Simulation summary

compound & system & theory & remark & energy of the final state with respect to the neutral passivated site alone and a free NH$_3$ molecule [eV] \\
\hline
structural model 2 of the Si(001)/SiO$_2$ interface & Si dangling bond (backed by three Si, a centre of the Pb family) near the interface, 1.2 Å into the Si from interface 2, total charge 0, reaction: Si-H + NH3 → Si-NH2 + H2 & HISS & one path at one site in one model; the bonds that change differ from those named; the products have a lower arrangement; not checked against measurements & 1.60 \\